The O–Mg complex (Oᵢ–Mg_Zn) in GaInO₄Zn [P2/m] (ordered Ga/Zn rows, net charge +1, S = 1/2 spin state, roughly Cs-symmetric) was studied in r2SCAN on HSE06 geometries, where its sum of Ga atomic spin populations equals 0.00 electrons, its sum of In atomic spin populations equals -0.01 electrons, its sum of Mg atomic spin populations equals 0.00 electrons, its sum of O atomic spin populations equals 1.01 electrons and its sum of Zn atomic spin populations equals 0.00 electrons. The H–vacancy complex (Hᵢ–V_Ga) in hexagonal GaN (-1 charge state, S = 1/2, symmetry close to C1) was studied in r2SCAN on HSE06 geometries, where its sum of Ga atomic spin populations equals -0.02 electrons, its sum of H atomic spin populations equals 0.00 electrons and its sum of N atomic spin populations equals 1.01 electrons. Within DFT-HSE06, the H–vacancy complex (Hᵢ–V_Ga) in beta-Ga₂O₃ (-1 charge state, spin-1/2, at the Ga site with 4 O neighbors at an average distance of 1.84 Å, near-Cs symmetry) is found to have a sum of Ga atomic spin populations of -0.02 electrons, a sum of H atomic spin populations of 0.00 electrons and a sum of O atomic spin populations of 1.02 electrons. Within r2SCAN on HSE06 geometries, the H–Ga complex (Hᵢ–Ga_Si) in α-quartz O₂Si (-1 charge state, S = 1/2, symmetry close to C1) (remark: this charge is never the stable one) is found to have a sum of Ga atomic spin populations of 0.55 electrons, a sum of H atomic spin populations of 0.00 electrons, a sum of O atomic spin populations of 0.43 electrons and a sum of Si atomic spin populations of 0.02 electrons.